DFT results

With HISS, we obtain for interstitial B near the interface of SiO2 on Si3N4 (1.1 Å into the amorphous Si3N4 from interface 2, bonded to 1 N + 2 O at charge +3, bonded to 1 N + 1 O + 1 Si at charge -1) (remark: one site in one model; a metastable level in HSE06; includes a wider rearrangement of the stack; not converged with the cell's size; the same calculation in HSE06 missed its lab check) a transition level above valence band of amorphous Si3N4 (0/-1) of 1.81 eV.